NbIr in #51, Zn incorporated on the Ir sublattice (site 1 of 2), 1 of 12 replaced / HSE06 (remark: doubtful: the average over energy may be far from the value at the Fermi level itself, and can even change the other way) / density of states within about 0.4 eV of the Fermi level 0.655 states/eV per atom
Pd2Ag5 in #12, neutral vacant Pd site, calculated in a cell of 28 atoms / r2SCAN+SOC / density of states within about 0.4 eV of the Fermi level 0.265 states/eV per atom
Pd5Al3 in #193, neutral vacant Pd site (8-fold site), calculated in a cell of 32 atoms / PBEsol / density of states within about 0.4 eV of the Fermi level 0.354 states/eV per atom
SrCaGa4 in #216, neutral vacant Sr site, calculated in a cell of 48 atoms / mBEEF (remark: doubtful) / density of states within about 0.4 eV of the Fermi level 0.533 states/eV per atom
triclinic copper(II) tungstate, In incorporated on the W sublattice, 1 of 4 replaced / PBEsol (remark: not the ground state) / density of states within about 0.4 eV of the Fermi level 0.310 states/eV per atom / spin polarisation near the Fermi level -22.21 % / net spin moment of the cell 1.059 μB / largest spin moment on one atom 0.795 μB
TaNb5As3P3 in Imm2, neutral Ta vacancy, 48-atom cell / vdW-DF2 / density of states within about 0.4 eV of the Fermi level 0.427 states/eV per atom
Zr2PtPdAl2 in #187, neutral vacant Zr site, calculated in a cell of 36 atoms / PBEsol / density of states within about 0.4 eV of the Fermi level 0.598 states/eV per atom
Ba2YPdO6 in #225, La incorporated on the Y sublattice, 1 of 4 replaced / r2SCAN+SOC / density of states within about 0.4 eV of the Fermi level 0.778 states/eV per atom
Ba2Pd4ZnAs3 in #115, neutral antisite Zn on the As sublattice (4-fold site), calculated in a cell of 30 atoms / OFR2 / density of states within about 0.4 eV of the Fermi level 0.535 states/eV per atom
Pd2ZnIn in #225, neutral vacant Zn site, calculated in a cell of 32 atoms / PBEsol / density of states within about 0.4 eV of the Fermi level 0.389 states/eV per atom
Sr2Au3Zn4Al in #115 / r2SCAN / density of states within about 0.4 eV of the Fermi level 0.422 states/eV per atom
HfTa3V4C8 in Pm / HSEsol / density of states within about 0.4 eV of the Fermi level 0.318 states/eV per atom
SrZn2AlSi in I4mm, neutral Si vacancy, 25-atom cell / LDA / density of states within about 0.4 eV of the Fermi level 0.328 states/eV per atom
Y5BSe4 in I4/m / HSE12s / density of states within about 0.4 eV of the Fermi level 0.290 states/eV per atom
Sn2S3Te in #156 / HSE06+D3(BJ) / density of states within about 0.4 eV of the Fermi level 0.155 states/eV per atom
Ru4GeSi3 in P4/mmm, As substituting for Ge, 1 in 4 / PBEsol / density of states within about 0.4 eV of the Fermi level 0.212 states/eV per atom
Ta2CrRu in #225, Au incorporated on the Ru sublattice, 1 of 8 replaced / r2SCAN+rVV10 / density of states within about 0.4 eV of the Fermi level 0.419 states/eV per atom
La4Pt3Cu in #25, neutral interstitial Cu, calculated in a cell of 32 atoms / r2SCAN+SOC / density of states within about 0.4 eV of the Fermi level 0.714 states/eV per atom
Pd10CdGaAs2 in #47, Ag incorporated on the Pd sublattice (next to 2 As), with 5% silver / PBEsol (remark: doubtful: the average over energy may be far from the value at the Fermi level itself, and can even change the other way) / density of states within about 0.4 eV of the Fermi level 0.238 states/eV per atom
FeZn2Al4Ga2 in Amm2 / MS2 / density of states within about 0.4 eV of the Fermi level 0.403 states/eV per atom
L12 PdCu3 in #221, Ir incorporated on the Cu sublattice, 1 of 24 replaced / HSE12s / density of states within about 0.4 eV of the Fermi level 0.272 states/eV per atom
RuPtAl4 in R-3m / HSE03 / density of states within about 0.4 eV of the Fermi level 0.402 states/eV per atom
W2VSnS8 in Imm2 / r2SCAN-L / density of states within about 0.4 eV of the Fermi level 0.228 states/eV per atom / spin polarisation near the Fermi level 35.60 % / largest spin moment on one atom 1.180 μB
Zr5Ge3 in P63/mcm, Ta substituting for Zr (15-fold site), 1 in 20 / r2SCAN+D3(BJ)-ATM+SOC / density of states within about 0.4 eV of the Fermi level 0.530 states/eV per atom
HfNiSiGe in #6 / PBEsol / density of states within about 0.4 eV of the Fermi level 0.274 states/eV per atom / energy of mixing from HfNiSi2 and HfNiGe2 in the Cmcm structure 21.16 meV/atom
TiCoAgAl in #99, neutral vacant Co site, calculated in a cell of 32 atoms / r2SCAN+rVV10 (remark: doubtful) / density of states within about 0.4 eV of the Fermi level 0.583 states/eV per atom / spin polarisation near the Fermi level 19.48 % / net spin moment of the cell 5.838 μB / largest spin moment on one atom 1.044 μB
CePd2Ge2 in I4/mmm, In substituting for Ge, 10% In / PBEsol / density of states within about 0.4 eV of the Fermi level 1.986 states/eV per atom / spin polarisation near the Fermi level 45.79 % / net spin moment of the cell 3.245 μB / largest spin moment on one atom 0.616 μB
Ta10Ge7 in #162, In incorporated on the Ge sublattice (6-fold site), 1 of 14 replaced / r2SCAN / density of states within about 0.4 eV of the Fermi level 0.457 states/eV per atom
L12 PtCu3, As incorporated on the Cu sublattice, 1 of 24 replaced / HSE06 / density of states within about 0.4 eV of the Fermi level 0.202 states/eV per atom
Co2ZrSi2 in #139, Mn incorporated on the Zr sublattice, 1 of 5 replaced / r2SCAN / density of states within about 0.4 eV of the Fermi level 0.470 states/eV per atom / spin polarisation near the Fermi level 3.32 % / net spin moment of the cell 4.542 μB / largest spin moment on one atom 4.215 μB
Sc5Se4S in #87, Cl incorporated on the Se sublattice, 1 of 12 replaced / r2SCAN / density of states within about 0.4 eV of the Fermi level 0.520 states/eV per atom
NbSn2S6 in #148, neutral antisite Sn on the Nb sublattice, calculated in a cell of 36 atoms / vdW-DF / density of states within about 0.4 eV of the Fermi level 0.250 states/eV per atom